{"formula": "reduced-density amorphous InGaZnO4 (ρ = 5.53 g cm⁻³)", "case": "Zn atom (neighbours O at 1.96, 1.96, 1.96, 2.06 and 2.50 Å; nearest metal Ga at 2.95 Å), melt-quench model no. 8, without defects", "xc": "HSE06 ΔSCF on r²SCAN geometries", "remark": "not checked against measurements; a learned potential made the glass", "Zn 2p core-level binding energy shift relative to the Zn average in the defect-free film [eV]": -0.32}